Calculations on the band of the Si-Si stretch of SiH bonded to Ge and two Si (mixed with the motion of the slab's own bonds; one mode per cell) at the reacting site after the step SiH2* → SiH* + H* (bridging neighbouring atoms of two dimers in one row (Si and Ge)) on 2×1 Si(001) surface (clean except at the reaction site) (2.4 nm² cell) with DFT-PBEsol (remark: not checked against measurements; the product may have lower forms) yield an infrared intensity (per cell, field normal to the surface) of 0.0 km/mol.